First-principles data

r2SCAN gives BeGa2I4 (space group Cm) a r2SCAN band gap before spin-orbit correction of 2.37 eV.
r2SCAN gives As2Cs2O6Zr (space group P-3m1) a r2SCAN band gap before spin-orbit correction of 3.51 eV.
r2SCAN gives C17H16OS (space group P-1) a r2SCAN band gap before spin-orbit correction of 3.48 eV.
r2SCAN predicts that CuFrS4Y2 (space group Cmcm) has a r2SCAN band gap before spin-orbit correction of 1.22 eV.